Calculated properties

crystal	space group	functional	enthalpy of formation [eV/atom]
AuBaP	#194	DFT-r2SCAN	-1.04